orthorhombic Au₂Al [Pnma] by r²SCAN => permittivity at 633 nm (ε1) -19, permittivity at 633 nm (ε2) 26
monoclinic Ba₃Pt₄In₇ [C2/m] by r²SCAN => electrons per atom (filled shells, Ba 5p) 5.9, band centre from the Fermi level (filled shells, Ba 5p) -13.42 eV, electrons per atom (filled shells, Pt 5d) 9.2, band centre from the Fermi level (filled shells, Pt 5d) -2.91 eV, electrons per atom (filled shells, In 5s) 1.3, band centre from the Fermi level (filled shells, In 5s) -5.38 eV
orthorhombic Gd₂YMg₃RhIr₂ [Amm2] by r²SCAN => plasma frequency 2.70 eV, rms Fermi velocity 3.74 ×10⁵ m/s, resistivity times mean free path 28.3 ×10⁻¹⁶ Ω m², lowest plasma frequency 2.39 eV, highest plasma frequency 3.13 eV, resistivity times mean free path along best axis 21.8 ×10⁻¹⁶ Ω m²
orthorhombic CaMgCu₂ [Pnma] by r²SCAN => quadrupole coupling size (Mg) 3.94 MHz, highest NQR line (Mg) 1.14 MHz